Calculations on a surface Al atom (bonded to 9 Al, and to Si of the adsorbate; 0.2 Å above the adsorbate-free surface's top heavy atom) beside the adsorbed product of the step SiH4 → SiH3* + H* on bare Al(111) (coverage 0.91 per nm²) with r2SCAN ΔSCF on r2SCAN+rVV10 geometries (remark: its lab check passed, but had no case like this; the product may have lower forms) yield an Al 2p3/2 binding energy (referenced to the Fermi level, calibrated to one measured line) of 72.43 eV, an Al 2p3/2 relative binding energy (substrate line set to zero) of -0.22 eV, an initial-state part of BE(Al 2p3/2) − BE(substrate Al 2p3/2) of -0.24 eV and a final-state component of the Al 2p3/2 CLS (referenced to the substrate line) of 0.02 eV.